| Compound | Symmetry | System | Functional | Remark | Isotropic ²⁹Si hyperfine coupling a [MHz] | Axial ²⁹Si hyperfine coupling b (A∥ = a + 2b) [MHz] |
|---|---|---|---|---|---|---|
| diamond cubic Si | Fd-3m | Au on Si's site next to interstitial H, charge +1, spin 1/2, about C1 symmetry, nucleus: Si with 4 Si at 2.36 to 2.37 Å, 3.8 Å from the atom with the most spin | PBEsol on HSE06 geometries | the isotropic part lacks core polarization | -11.8 | -3.41 |